According to B3LYP, spinel MgRh2O4 in Fd-3m has a calculated widest band gap in the vicinity of the Fermi level of 3.440 eV and a calculated gap between the highest occupied and lowest unoccupied levels of 3.440 eV.